Calculated properties

According to HSE06, Zn2TaN3 (space group Cmc2_1) has a calculated direct gap E_g^dir of 3.67 eV, a D_calc of 7.71 g/cm³ and an energy relative to competing phases of -66 meV per atom.

According to HSE06, Cu3NbO4 (space group I-42m) has a calculated direct gap E_g^dir of 1.44 eV.